Q: What does r2SCAN give for ScHf₂Ag (space group Pmma, #51)?
A: The (ρλ)_max (worst transport axis) is 25.2 ×10⁻¹⁶ Ω m².

Q: What does r2SCAN give for SrMgSn (space group P63mc)?
A: The (ρλ)_max (worst transport axis) is 295 ×10⁻¹⁶ Ω m².